Calculated properties

With HSE06, we obtain for C6H11Cl3O2 [P21] a calculated least direct gap of 7.16 eV and a calculated band gap with spin-orbit coupling of 7.15 eV.

With r2SCAN, we obtain for monoclinic La4Rh2Pd5 [P2/m] a unscreened plasma energy of free electrons of 2.82 eV, a least unscreened plasma energy over polarisations of 2.63 eV, a lowest plasmon of 10.26 eV, a sunlight absorbed by an opaque piece of 49 %, a daylight through a 10 nm film of 24 % and a width of hyperbolic range of 0.00 eV.

With r²SCAN+rVV10, we obtain for CuInPoSe [I212121] a calculated band gap of 0.00 eV.

With r2SCAN, we obtain for monoclinic MgPd3Sb [P2/m] a unscreened plasma energy of free electrons of 4.13 eV, a least unscreened plasma energy over polarisations of 3.50 eV, a plasmonic quality −ε1/ε2 at 633 nm of 0.30, a sunlight absorbed by an opaque piece of 39 %, a daylight through a 10 nm film of 26 % and a width of hyperbolic range of 0.00 eV.